We ran PET-MAD-S 1.6 (machine-learned potential) on the (010) facet of TiTaSi4 in #11 (thickness t = 5.4 Å) and found that its E_surf is 1.88 J m⁻².
When a neutral Cr vacancy in O3-type NaCrS2 in R-3m (28-atom cell, from the pure elements) is calculated with r2SCAN+rVV10 (remark: doubtful: it includes the strain energy of another functional's geometry), the defect formation enthalpy ΔH_f is 5.51 eV.
When a neutral Sn vacancy (site 3 of 4) in ordered Sn0.8Ge0.2S0.6Te0.4 in #8 (30-atom host supercell, chemical potentials taken from the elemental phases) is calculated with GGA-PBE (remark: doubtful: it includes the strain energy of another functional's geometry), the defect formation enthalpy ΔH_f is 0.32 eV.
We ran GGA-PBEsol on the (10-10) facet of ordered Li3Sb0.5As0.5 in #166 (thickness t = 6.5 Å) and found that its electron affinity χ is 2.87 eV.